Within r2SCAN+rVV10, C₂₈H₂₂Ag₂Cl₂O₈ (space group P-1) is found to have an electron effective mass of 7.60 electron masses. Rb3CeU2Se6 (space group C2/m) was studied in r2SCAN+rVV10, where its electron effective mass equals 0.50 electron masses. Within r2SCAN+rVV10, Tl₃Y₂SbSe₆ (space group C2/m) is found to have an electron effective mass of 0.23 electron masses. Within r2SCAN, Cs₂HgSiF₆ (space group Fm-3m) is found to have an electron effective mass of 1.20 electron masses. Within r2SCAN+rVV10, C₈H₂CdCl₂O₄ (space group P2₁/c) is found to have an electron effective mass of 5.30 electron masses. Within r2SCAN, ordered Cs₀.₇₅Na₀.₂₅Ge (space group Cmcm) is found to have an electron effective mass of 0.45 electron masses. AgMgNiF6 (space group C2/c) was studied in r2SCAN+U, where its electron effective mass equals 3.00 electron masses. Within r2SCAN, KNa2BN2 (space group I4/mmm) is found to have an electron effective mass of 0.45 electron masses.